Simulation summary

At the r2SCAN on r2SCAN+rVV10 geometries level, one Ne atom in amorphous SiBCN with 8 at.% H (Si28B24N54C8H10 model) (at the bottleneck of one simulation cell, in a ring of 3 Si, 4 B, 1 C and 6 N atoms, centered 1.41 Å from the nearest atom of the unperturbed glass, shortest contact Ne–H 1.88 Å) (remark: not checked against measurements; the glass is a bond-switching model) shows a barrier to permeation (highest point of the easiest path through the glass, relative to the free gas) of 0.89 eV and a barrier to diffusion (highest point of the easiest path through the glass, relative to the lowest site) of 0.95 eV.
At the rev-vdW-DF2 on r2SCAN+rVV10 geometries level, one Xe atom in Si32C16O48H32 model of organosilicate glass (SiCOH) in which one bridge in four is CH2 (one cell's bottleneck, ring composition 10 Si, 3 C, 7 O, center 1.27 Å from the nearest unperturbed host atom, shortest guest–host distance 2.57 Å (Xe–H)) (remark: not checked against measurements; the glass is a bond-switching model) shows a barrier to permeation (highest point of the easiest path through the glass, relative to the free gas) of 2.08 eV and a barrier to diffusion (highest point of the easiest path through the glass, relative to the lowest site) of 2.46 eV.
At the r2SCAN on r2SCAN+rVV10 geometries level, one CH4 molecule in normal-density amorphous SiO2 generated by bond switching (closest guest–host pair H···O at 2.18 Å, in one cell's bottleneck, bounded by a ring of 8 Si plus 8 O and centred 2.13 Å from the nearest atom of the glass without the guest) (remark: not checked against measurements; the glass is a bond-switching model) shows a barrier to permeation (highest point of the easiest path through the glass, relative to the free gas) of 1.64 eV and a barrier to diffusion (highest point of the easiest path through the glass, relative to the lowest site) of 1.69 eV.
According to rev-vdW-DF2 on r2SCAN+rVV10 geometries, one He atom in hydrogenated amorphous silicon nitride (SiN:H) with 20% H (modelled as Si44N62H26) (at one cell's bottleneck, in a ring of 6 Si and 6 N atoms, centred 1.3 Å from the nearest atom of the undisturbed glass, closest contact He to H 1.67 Å) (remark: not checked against measurements; the glass is a bond-switching model) has a barrier to permeation (highest point of the easiest path through the glass, relative to the free gas) of 1.19 eV and a barrier to diffusion (highest point of the easiest path through the glass, relative to the lowest site) of 1.25 eV.
According to r2SCAN on r2SCAN+rVV10 geometries, one Ne atom in carbon-doped oxide (SiCOH) with one CH3 per Si (amorphous Si22C22O33H66 model) (at one supercell's bottleneck, with a closest Ne–H contact of 2.22 Å and its centre 1.28 Å from the nearest atom of the empty host) (remark: not checked against measurements; the glass is a bond-switching model) has a barrier to permeation (highest point of the easiest path through the glass, relative to the free gas) of 0.33 eV and a barrier to diffusion (highest point of the easiest path through the glass, relative to the lowest site) of 0.36 eV.
According to r2SCAN on r2SCAN+rVV10 geometries, one He atom in a-Si3N4 (bottleneck site of one supercell, within a ring formed by 4 Si and 4 N atoms, centred 1.62 Å from the closest atom of the undistorted network, shortest contact He···Si = 1.78 Å) (remark: not checked against measurements; a learned potential made the glass) has a barrier to permeation (highest point of the easiest path through the glass, relative to the free gas) of 2.39 eV and a barrier to diffusion (highest point of the easiest path through the glass, relative to the lowest site) of 2.05 eV.
According to rev-vdW-DF2 on r2SCAN+rVV10 geometries, one H2O molecule in a-HfAl2O5 (at one supercell's bottleneck, with a closest H–O contact of 1.45 Å and its centre 1.72 Å from the nearest atom of the empty host) (remark: not checked against measurements; a learned potential made the glass; bonds of the glass change; for the intact gas, which may also react with the glass; the gas reacts beyond the saddle) has a barrier to permeation (highest point of the easiest path through the glass, relative to the free gas) of 2.17 eV and a barrier to diffusion (highest point of the easiest path through the glass, relative to the lowest site) of 3.10 eV.
According to r2SCAN on r2SCAN+rVV10 geometries, one NH3 molecule in porous organosilicate glass (SiCOH) with a CH3:Si ratio of 2:3 (Si27C18O45H54 model) (at the bottleneck of one simulation cell, centered 2.45 Å from the nearest atom of the unperturbed glass, shortest guest–host contact H···H 2.29 Å) (remark: not checked against measurements; the glass is a bond-switching model; the top is approximate, as no saddle converged) has a barrier to permeation (highest point of the easiest path through the glass, relative to the free gas) of -0.12 eV and a barrier to diffusion (highest point of the easiest path through the glass, relative to the lowest site) of 0.18 eV.
At the rev-vdW-DF2 on r2SCAN+rVV10 geometries level, one Ne atom in amorphous SiOCN with 11% H (modelled as Si40O40N18C10H14) (at one cell's bottleneck, in a ring of 9 Si, 1 C, 3 N and 5 O atoms, centred 2.07 Å from the nearest atom of the undisturbed glass, closest contact Ne to H 2.28 Å) (remark: not checked against measurements; the glass is a bond-switching model) shows a barrier to permeation (highest point of the easiest path through the glass, relative to the free gas) of 0.50 eV and a barrier to diffusion (highest point of the easiest path through the glass, relative to the lowest site) of 0.61 eV.
At the r2SCAN on r2SCAN+rVV10 geometries level, one H2 molecule in hydrogenated amorphous silicon-carbon alloy (a-SiC:H) with 42 at.% H (model composition Si40C44H60) (remark: not checked against measurements; the glass is a bond-switching model) shows a barrier to permeation (highest point of the easiest path through the glass, relative to the free gas, median over 5 cells) of 0.85 eV and a barrier to diffusion (highest point of the easiest path through the glass, relative to the lowest site, median over 5 cells) of 0.85 eV.
At the rev-vdW-DF2 on r2SCAN+rVV10 geometries level, one Cl2 molecule in fluorinated silicate glass (SiOF) containing 7 at.% F (Si36F8O68 cell) (closest guest–host pair Cl···O at 2.72 Å, in one cell's bottleneck, bounded by a ring of 9 Si plus 9 O and centred 2.36 Å from the nearest atom of the glass without the guest) (remark: not checked against measurements; the glass is a bond-switching model) shows a barrier to permeation (highest point of the easiest path through the glass, relative to the free gas) of 1.06 eV and a barrier to diffusion (highest point of the easiest path through the glass, relative to the lowest site) of 1.48 eV.
According to r2SCAN+rVV10, one HCl molecule in non-crystalline silicon oxycarbide containing 9 atom % C but no H (simulation cell Si42C10O64) (closest guest–host pair H···O at 2.19 Å, in one cell's bottleneck, bounded by a ring of 7 Si plus 7 O and centred 2.33 Å from the nearest atom of the glass without the guest) (remark: not checked against measurements; the glass is a bond-switching model; for the intact gas, which may also react with the glass) has a barrier to permeation (highest point of the easiest path through the glass, relative to the free gas) of 1.10 eV, a barrier to diffusion (highest point of the easiest path through the glass, relative to the lowest site) of 1.58 eV and a zero-point correction to the barrier to permeation of 0.06 eV.